{"compound": "amorphous SiO2 slab terminated with OH at an areal density of 4.1 nm⁻²", "system": "etch step (*O)3SiCl + HCl(g) + H2O(g) → (*O)2SiCl2 + *OH + H2O(g) (HCl breaking the Si-O back bond, with H2O as the proton's relay), at the Si that starts bonded to O at 1.60, O at 1.62, O at 1.64 and Cl at 2.04 Å, whose 1.64 Å bond breaks, 1.45 nm² cell", "method": "rev-vdW-DF2//r2SCAN+rVV10", "remark": "not checked against measurements; one patch of a glass that a learned potential made; one site of one small amorphous model; the reference surface relaxed to a lower form; the surface is metastable, as it has a lower form", "energy of co-adsorption of both molecules prior to reaction (exothermic negative) [eV]": -1.05, "energy of reaction for infinitely separated reactants and products [eV]": -0.87, "net energy change from separated reactants to separated products at the best site located [eV]": -0.93, "E(adsorbed products) − E(separated reactants) [eV]": -1.67, "E_des of the gaseous product [eV]": 0.79}
{"compound": "bare GaN(10-10) surface", "system": "reaction AsH3(g) → AsH2* + H* (dissociative adsorption; AsH2 goes to the Ga atom and H to the N atom) at two bonded surface atoms (bare Ga and bare N), 1.32 nm² cell", "method": "r2SCAN+rVV10", "d(As–Ga) at the TS (bond formed) [Å]": 2.84, "d(H–N) at the TS (bond formed) [Å]": 1.58, "R(As-H) in the transition-state geometry, bond broken [Å]": 1.71, "lower bound on the imaginary frequency of the transition state [1/cm]": 881}